First-principles data

Calculations on Li$_{9}$Cu$_{5}$Si$_{5}$ (R3m) with r2SCAN yield a reflectance (532 nm) of 30 %, a light transmittance τ$_{v}$ of a layer of thickness 10 nm under daylight illumination of 54 % and a polarization-dependent reflectance difference (532 nm) of 4 points.